HSE06 predicts that CuRh₂O₄ [Fd3̄m] has a net spin moment of 0.1 Bohr magnetons per atom.
TM predicts that Ti2Co3Al [P4/mmm] (-1.5% biaxial strain in the (001) plane) has a net spin moment of 0.3 Bohr magnetons per atom.